Computed values

Calculations on the H–Ag complex (H_{i}–Ag_{Cd}) in zincblende cadmium telluride (charge 0, atom: Te with 1 H at 1.70 Å and 3 Cd at 2.92 Å, 1.7 Å from the defect) with r2SCAN yield a Bader charge of Te (ground state) of -0.14 e and a change in the Bader charge of Te (from the perfect crystal) of 0.46 e.